{"formula": "GeSiO4", "sg": "P-421m", "xc": "GGA-PBEsol", "unit cell dimension a [Å]": 4.305, "unit cell dimension c [Å]": 5.581}
{"formula": "ordered In0.25Al0.75As", "sg": "P-43m", "xc": "GGA-PBEsol", "theoretical width of the largest electronic gap close to EF [eV]": 1.054, "theoretical energy of the lowest unoccupied state relative to the highest occupied state [eV]": 1.054}